Tl3La3ZrS8 [#166]; r²SCAN+SOC; valence-band spin splitting: 0.00 meV; spin-splitting coefficient αVB: 0.00 eV Å; spin-orbit-induced spin splitting in the conduction band: 0.00 meV; conduction-band spin-splitting coefficient α: 0.00 eV Å
LiYbBi [#62]; r²SCAN+rVV10; ρλ figure of merit along the worst transport axis: 184 ×10⁻¹⁶ Ω m²
ScPtZn11 [C2/m]; r2SCAN; spectral position of the reflectivity minimum: 500 nm; reflectance at the dip: 53 %
CaGaF5 [C2/c]; r2SCAN; mean Bader charge on calcium atoms: 1.72 e; mean Bader charge on gallium atoms: 2.22 e; mean Bader charge on fluorine atoms: -0.79 e
DyNiBi [F-43m]; GW (G0W0 from r²SCAN); quasiparticle renormalization factor Z at the VBM: 0.77; QP weight at the CBM: 0.71
C18H26Cl2N2 [P-1]; r²SCAN+rVV10; energy above the convex hull: 128 meV/atom; cohesive energy: 4.58 eV per atom; ρ: 1.32 g/cc
Ag3PdF8 [#166]; r2SCAN; average Bader volume per Ag atom: 17.0 Å³; average Bader volume per Pd atom: 10.8 Å³; average Bader volume per F atom: 12.8 Å³
Cs2Nd2PaS6 [#12]; r²SCAN+rVV10; average electron effective mass: 1.10 mₑ